DFT results

B3LYP-D3(BJ) saddle energies with OrbMol vibrations in Eyring rates predicts that HF/trifluoroacetic acid at 120 °C and 15000 Pa (remark: the pressure is the additive's, beside 1,000 Pa of HF) has a proportion of the nitride etch rate attributable to the co-reactant of 1, a common logarithm of the nitride etching rate in nanometres per minute of 0.34 and a log10 selectivity towards nitride of 8.69.